Fe2Mn4Rb3Sb6 (C2/m, #12); r2SCAN; net moment 0.00 μB/atom
Pb2Ca5S2I10 (P3m1, #156); r2SCAN+rVV10; net moment 0.00 μB/atom
VMnLiO4 (Pc, #7); r2SCAN+U; density 3.05 g/cm³; energy above competing phases 51 meV/atom
LuLiO2 (P2/m, #10); PBE0; calculated band gap 6.39 eV
MoN (Pnma, #62); PBEsol; calculated band gap 0.00 eV; vs experiment: MoN (phase not stated): band gap 0 eV (a metal, no gap)
BaTeO4 (I41/a, #88); HSE06; calculated band gap 4.62 eV
FeV2B2H (P4/mbm, #127); r2SCAN; net moment 0.00 μB/atom
Ni4RbO6 (R-3m, #166); r2SCAN+rVV10; net moment 0.09 μB/atom